DFT results

CsFe3Se2O6F6 (space group P-3m1, no. 164) / r2SCAN+U (remark: without LO-TO splitting) / top zone-centre optical mode: 839 1/cm
K2Co(SeO3)2 (space group C2/m) / r2SCAN+U (remark: without LO-TO splitting) / top zone-centre optical mode: 815 1/cm